| Formula | Symmetry | Method | Remark | E_mix (ref. Sr₂PbTiO₆ and Ca₂PbTiO₆, both I4/m) [meV atom⁻¹] |
|---|---|---|---|---|
| ordered Sr₀.₅Ca₁.₅PbTiO₆ | P-4, no. 81 | MACE-MPA-0 (machine-learned potential) | doubtful: the cell and its end members may not have kept one structure | 0.932 |
| SrCaPbTiO₆ | I-4, no. 82 | DFT (PBEsol) | doubtful: the cell and its end members may not have kept one structure | -0.852 |